CF2 adsorbed on the clean α-Al2O3(1-102) surface, coverage 0.82 per nm², reacted: split into CF (on Al and O) and F (on Al), 1 C-F bond opened | r2SCAN+rVV10 (remark: not checked against measurements; other products may be lower) | adsorption energy with surface reaction, referenced to the gas-phase molecule (exothermic negative) -3.77 eV
OH on a GaN(10-10) slab terminated by one NH2 per top Ga atom and one H per top N atom, coverage 1.01 per nm², reacted: its O on 1 Ga, H2N came loose from the slab, and in the surface 1 Ga-N bond opened | rev-vdW-DF2//r2SCAN+rVV10 (remark: not checked against measurements; other products may be lower) | adsorption energy with surface reaction, referenced to the gas-phase molecule (exothermic negative) -1.39 eV